r2SCAN+SOC run on AlNb2V3 (space group R-3m, No. 166), (11-20) biaxial strain, ε = +2.4% finished: average DOS within approximately ±0.2 eV of the Fermi level = 0.994 states/eV per atom, E_strained − E_unstrained = 13.04 meV per atom, mean in-plane stress σ∥ (positive = tensile) = 5.550 GPa
rev-vdW-DF2 run on As2La2O2PdZn (space group P-4m2, No. 115), uniaxial ε_[100] = +1.6%, ε⊥ = 0 finished: average DOS within approximately ±0.2 eV of the Fermi level = 0.452 states/eV per atom
hybrid DFT (HSE06) run on MoN4Ti2V (space group P3m1, No. 156) finished: average DOS within approximately ±0.2 eV of the Fermi level = 0.225 states/eV per atom, spin polarization around the Fermi energy = 7.66 %, maximum spin magnetic moment on a single atom = 1.584 μB
r2SCAN+rVV10 run on CsKHgF6 (space group P3m1) (remark: doubtful: the average over energy may be far from the value at the Fermi level itself, and can even change the other way) finished: average DOS within approximately ±0.2 eV of the Fermi level = 1.010 states/eV per atom
hybrid DFT (HSE06) run on Zr3FeZn2 (space group P4/mmm) finished: average DOS within approximately ±0.2 eV of the Fermi level = 0.474 states/eV per atom, spin polarization around the Fermi energy = 11.27 %, maximum spin magnetic moment on a single atom = 2.575 μB
DFT (PBEsol) run on Hf2V2C3N (space group Pmmm), on the lattice of Hf2Ta2C3N finished: average DOS within approximately ±0.2 eV of the Fermi level = 0.424 states/eV per atom
DFT (r2SCAN) run on Au2Pt3 (space group R-3m, No. 166), +4.5% shear, axes [11-20] and [0001] finished: average DOS within approximately ±0.2 eV of the Fermi level = 0.924 states/eV per atom, E_strained − E_unstrained = 2.613 meV per atom, shear component of the stress tensor = 1.192 GPa
SCAN+rVV10 run on ordered Ga0.25Al0.75 (space group Cmmm, No. 65) finished: average DOS within approximately ±0.2 eV of the Fermi level = 0.369 states/eV per atom
optB86b-vdW run on CuNi2PdSc4 (space group R-3m, No. 166), (10-10) biaxial strain, ε∥ = +1%, ε⊥ = 0 finished: average DOS within approximately ±0.2 eV of the Fermi level = 0.692 states/eV per atom
DFT (LDA) run on CNSi2Zr4 (space group P-3m1, No. 164), (0001) biaxial strain, ε = -0.75% finished: average DOS within approximately ±0.2 eV of the Fermi level = 0.340 states/eV per atom, E_strained − E_unstrained = 1.457 meV per atom, mean in-plane stress σ∥ (positive = tensile) = -2.145 GPa
DFT (LDA) run on SnSe2 (space group I4/mmm) (remark: doubtful) finished: average DOS within approximately ±0.2 eV of the Fermi level = 0.645 states/eV per atom
N12 run on L11 PtCu (space group R-3m) finished: average DOS within approximately ±0.2 eV of the Fermi level = 0.389 states/eV per atom, mean Fermi velocity ⟨vF⟩ = 7.966 10⁵ m/s, unscreened plasma energy averaged over polarisation directions = 7.055 eV, in-plane Drude plasma frequency = 7.884 eV, c-axis unscreened plasma energy = 5.002 eV, orientationally averaged ρλ figure of merit = 8.284 10⁻¹⁶ Ω m²